Computed values

* amorphous SiO₂ with a methylated surface, used as a model of SiOCH, having 2.8 Si-CH₃ and 1.4 OH per square nanometer, tetrakis(dimethylamido)titanium adsorbed, 1.45 nm² surface unit cell, gas-phase pressure of 10 Pa: transition-state theory on HSE06-D3(BJ)//r2SCAN+rVV10 (remark: not checked against measurements; one patch of a glass that a learned potential made; the slab may have a lower form) log₁₀ of the equilibrium fractional surface coverage of the undissociated molecule at 250 °C, reactions excluded -6.4
* amorphous Si3N4 with 4.3 NH2 and 4.3 NH per nm², Mo(CO)6 adsorbed on a full inhibitor layer of methanesulfonic acid (bound by MeSO3H + NH2* → CH3SO3* + NH3; 3.4 per nm²), less one molecule per cell,, 1.16 nm² cell, gas at 10 Pa: transition-state theory on optB88-vdW//r2SCAN+rVV10 (remark: not checked against measurements; one patch of a glass that a learned potential made; the slab has a lower form; with estimated vibrations) log₁₀ of the equilibrium fractional surface coverage of the undissociated molecule at 250 °C, reactions excluded -5.1
* W (110), bare, dicarbonyl(methylcyclopentadienyl)(nitrosyl)molybdenum adsorbed, 1.13 nm² surface unit cell, gas-phase pressure of 10 Pa: transition-state theory on r2SCAN+rVV10 (remark: the adsorbed molecule has a nearly broken bond) log₁₀ of the equilibrium fractional surface coverage of the undissociated molecule at 250 °C, reactions excluded 0.0